Calculated properties

We ran r2SCAN+U+rVV10 on K3Cu2NiBr9 (space group P-3m1) and found that its formation energy from the elements is -1.04 eV per atom.
When BaRh2B2 (space group Fddd) is calculated with r2SCAN, the formation energy from the elements is -0.53 eV per atom.
We ran r2SCAN on Ba4IrAg2 (space group C2/m) and found that its formation energy from the elements is -0.22 eV per atom.
We ran r2SCAN on Zr2Al3Si2 (space group C2/m) and found that its formation energy from the elements is -0.54 eV per atom.
When C5H8N4O2 (space group Pca21) is calculated with r2SCAN+rVV10, the formation energy from the elements is -0.23 eV per atom.
When CePS4 (space group I4_1/acd) is calculated with r2SCAN, the formation energy from the elements is -1.28 eV per atom.
We ran r2SCAN on Pd2AgGe4 (space group R-3m) and found that its formation energy from the elements is -0.06 eV per atom.
When bismuth (space group Cmcm) is calculated with r2SCAN+rVV10, the formation energy from the elements is 0.07 eV per atom.
We ran r2SCAN on ordered Zr2In0.5Al0.5 (space group C2/m) and found that its formation energy from the elements is -0.31 eV per atom.
When V14FeRu (space group P4/mmm) is calculated with r2SCAN, the formation energy from the elements is -0.11 eV per atom.
We ran r2SCAN+U on nickel fluoride (space group Pbcn) and found that its formation energy from the elements is -2.30 eV per atom. Experimentally, NiF2 (P42/mnm) has a formation enthalpy of -157.2 kcal/mol, or -2.272 eV/atom (298 K).
When Gd2Si4CN6 (space group P21/c) is calculated with r2SCAN, the formation energy from the elements is -1.37 eV per atom.
When In2Po3 (space group Imm2) is calculated with r2SCAN+rVV10, the formation energy from the elements is -0.25 eV per atom.
When NbFeSn (space group F-43m) is calculated with r2SCAN, the formation energy from the elements is -0.03 eV per atom.
When Sr2FeSbO6 (space group Fm-3m) is calculated with r2SCAN+U, the formation energy from the elements is -2.46 eV per atom.
When Sr2InSbSe5 (space group Cmc2_1) is calculated with r2SCAN+rVV10, the formation energy from the elements is -1.34 eV per atom.
When Mn4Ni15Ga (space group P4/mmm) is calculated with r2SCAN, the formation energy from the elements is -0.22 eV per atom.
We ran r2SCAN on LaSc2Cu9 (space group P6_3/mmc) and found that its formation energy from the elements is -0.18 eV per atom.
We ran r2SCAN on BiOs2O6 (space group C2/c) and found that its formation energy from the elements is -1.19 eV per atom.
We ran r2SCAN+U on CsCo(SO4)2 (space group P-1) and found that its formation energy from the elements is -1.65 eV per atom.
When Hf4CuC3 (space group P63/mmc) is calculated with r2SCAN, the formation energy from the elements is -0.80 eV per atom.
When Tl4PaU3S12 (space group Im-3m) is calculated with r2SCAN+rVV10, the formation energy from the elements is -1.24 eV per atom.
We ran r2SCAN+rVV10 on Rb4CePu3S8 (space group R-3m) and found that its formation energy from the elements is -2.00 eV per atom.
We ran r2SCAN+rVV10 on Fr2PbI2Cl2 (space group I4/mmm) and found that its formation energy from the elements is -1.65 eV per atom.
We ran r2SCAN+rVV10 on RbAgOsBr6 (space group C2) and found that its formation energy from the elements is -0.62 eV per atom.
We ran r2SCAN on Sc3FeAu2 (space group P4/mmm) and found that its formation energy from the elements is -0.56 eV per atom.
When Y2Pd2Sn (space group Cmmm) is calculated with r2SCAN, the formation energy from the elements is -0.95 eV per atom.
We ran r2SCAN+rVV10 on Fr2GeOS2 (space group C2/m) and found that its formation energy from the elements is -1.40 eV per atom.
When Fr3Mn2Br7 (space group I4/mmm) is calculated with r2SCAN+U+rVV10, the formation energy from the elements is -1.66 eV per atom.
We ran r2SCAN on Ba3Cu2Ga3 (space group C2/m) and found that its formation energy from the elements is -0.31 eV per atom.
We ran r2SCAN+rVV10 on Cs2Ca2InCl7 (space group I4/mmm) and found that its formation energy from the elements is -2.35 eV per atom.
When U2I6Br (space group P1) is calculated with r2SCAN+U, the formation energy from the elements is -1.20 eV per atom.